amorphous-phase GeS₂, one triplet O2 molecule, in the limiting constriction of one cell, whose centre lies 2.51 Å from the nearest atom of the undistorted network, shortest contact 3.06 Å for O···S by r²SCAN+rVV10 (remark: a learned potential made the glass; the search can miss sites where the gas takes an electron or reacts) => hop length d over the migration barrier 6.2 Å, greatest start-to-end displacement of an atom of the glass matrix in the activated hop 0.3 Å, diffusion barrier of that individual hop from its less stable site, with coarser settings 0.40 eV, activation energy for that single hop out of the deeper well (coarser computational settings) 0.47 eV
a-SiOₓ (x = 1.75, Si₄₀O₇₀ model), one NH3 molecule, at one cell's bottleneck, in a ring of 8 Si and 8 O atoms, centred 2.12 Å from the nearest atom of the undisturbed glass, closest contact H to O 2.26 Å by r²SCAN+rVV10 (remark: the glass is a bond-switching model) => hop length d over the migration barrier 2.6 Å, greatest start-to-end displacement of an atom of the glass matrix in the activated hop 0.7 Å, diffusion barrier of that individual hop from its less stable site, with coarser settings 0.10 eV, activation energy for that single hop out of the deeper well (coarser computational settings) 1.12 eV
boron-doped amorphous silica (4 B per 15 Si, Si₃₀B₈O₇₂ supercell), one He atom, at one cell's bottleneck, in a ring of 6 Si, 2 B and 8 O atoms, centred 2.07 Å from the nearest atom of the undisturbed glass, closest contact He to O 2.26 Å by r²SCAN+rVV10 (remark: the glass is a bond-switching model) => hop length d over the migration barrier 4.7 Å, greatest start-to-end displacement of an atom of the glass matrix in the activated hop 0.1 Å, diffusion barrier of that individual hop from its less stable site, with coarser settings 0.18 eV, activation energy for that single hop out of the deeper well (coarser computational settings) 0.29 eV
amorphous-phase LaAlO₃, one N2 molecule, in the limiting constriction of one cell, whose centre lies 1.47 Å from the nearest atom of the undistorted network, shortest contact 2.46 Å for N···O by r²SCAN+rVV10 (remark: a learned potential made the glass; bonds of the glass change; the gas only turns or shifts at the saddle; one of the path's saddles is unconfirmed, so the barrier may be too low; a lower path may be missing) => hop length d over the migration barrier 0.6 Å, greatest start-to-end displacement of an atom of the glass matrix in the activated hop 2.5 Å, diffusion barrier of that individual hop from its less stable site, with coarser settings 0.45 eV, activation energy for that single hop out of the deeper well (coarser computational settings) 1.01 eV